Computed values

BaMg6Cd2 (space group P4/mmm) was studied in r²SCAN, where its σ_abs/V for a small spherical nanoparticle in water at λ = 400–700 nm equals 13 μm²/μm³ and its σ_abs/V for a small spherical nanoparticle in water at λ = 700–1350 nm equals 2.9 μm²/μm³.
Sr2RhPd4Sn3 (space group P-4m2) was studied in r²SCAN, where its σ_abs/V for a small spherical nanoparticle in water at λ = 400–700 nm equals 29 μm²/μm³ and its σ_abs/V for a small spherical nanoparticle in water at λ = 700–1350 nm equals 6.0 μm²/μm³.
Mg7Pd2Zn (space group P3m1) was studied in r²SCAN, where its σ_abs/V for a small spherical nanoparticle in water at λ = 400–700 nm equals 18 μm²/μm³ and its σ_abs/V for a small spherical nanoparticle in water at λ = 700–1350 nm equals 3.0 μm²/μm³.
Within r2SCAN+rVV10, Ag4Sn2Te5 (space group R-3m) is found to have a σ_abs/V for a small spherical nanoparticle in water at λ = 400–700 nm of 12 μm²/μm³ and a σ_abs/V for a small spherical nanoparticle in water at λ = 700–1350 nm of 5.4 μm²/μm³.